[transition-state theory on CCSD(T)//PBE0-D3(BJ) with Lindemann falloff] gas-phase reaction Ni(CH2CHCH2)Cp → NiHCp + CH2CCH2 (remark: the same calculation in ωB97M-V missed its lab check on main-group rates; the saddle lies below the separated products; a large T1 diagnostic; the program warned about an electronic state; a bond opens before this saddle, over an unknown barrier; the products need a change of spin): log10 of an upper bound on the rate constant in s⁻¹ (300 °C, in 100 Pa of N2) = -8.2